1. reaction HfF(NH$_{3}$)(g) + e⁻ → Hf(NH$_{3}$)⁺(g) + F(g) + 2e⁻: r2SCAN-D4//ωB97X-D3(BJ) (remark: not checked against measurements) thermochemical threshold energy at 0 K 12.45 eV
2. 4H-silicon carbide, interstitial W atom ($\mathrm{W_{i}}$), net spin 0 μB at charge +4 and 1 μB at charge +3: HSE06 + one-dimensional multiphonon theory (remark: an unsure charge correction; the repulsion is overstated; such values missed their lab check badly, and real capture can be far faster) direct multiphonon capture cross-section at 300 K (hole capture at charge +3) 8.4e-24 cm², direct multiphonon capture cross-section at 450 K (hole capture at charge +3) 1.1e-22 cm², direct multiphonon capture coefficient at 300 K (hole capture at charge +3) 7.6e-17 cm³/s, activation energy of the capture cross-section near 300 K (hole capture at charge +3) 0.18 eV
3. H/Si(110) at a coverage of one H on every top-layer Si atom, etch step (*Si)SiCl3 → *SiCl + SiCl2(g) (SiCl2 leaving; once the site has reacted with 2 HCl), 1.25 nm² cell: r2SCAN+rVV10 (remark: may include the relief of strain in an etched pit) change in the cell's outward dipole (after the step, with any gaseous product gone, from the surface before the step) 0.29 e Å
4. gas-phase dissociative electron attachment e⁻ + acnac → CH3C(O)CHC(CH3)NCH2⁻ + H, parent molecule: the neutral radical of the 4-methylamino-3-penten-2-onato ligand: PBE0-D3(BJ)//ωB97X-D3(BJ) (remark: not checked against measurements) thermochemical threshold energy at 0 K 1.05 eV